* amorphous SiO₂ capped with amorphous Al₂O₃, O vacancy (charge +2; 3.1 Å into the amorphous SiO2 from the interface; nearest its centre are Si at 2.3 Å, O at 2.5 Å and O at 2.6 Å) in a stack: PBEsol on HSE06 geometries (remark: atoms' shifts narrowly missed their lab check; one small model of the interface; atoms move off their sites) initial-state Al 2p binding-energy shift caused by the defect (one atom 3.7 Å from the defect's centre) 0.75 eV, initial-state Al 2p binding-energy shift caused by the defect (one atom 3.9 Å from the defect's centre) 0.87 eV, initial-state Si 2p binding-energy shift caused by the defect (one atom 4.0 Å from the defect's centre) 1.16 eV, initial-state O 1s binding-energy shift caused by the defect (one atom 4.1 Å from the defect's centre) 2.64 eV, initial-state Si 2p binding-energy shift caused by the defect (one atom 4.2 Å from the defect's centre) 0.66 eV